Computed values

AlGaP₂ (R3m), neutral P monovacancy, 3a position, fractional coordinates 0, 0, 0.62, phosphorus-rich environment | r2SCAN | ΔE_f: 4.25 eV
lithium hexafluororhodate(IV) (P4₂/mnm), neutral Li monovacancy, Li-rich growth conditions | r2SCAN | ΔE_f: 5.87 eV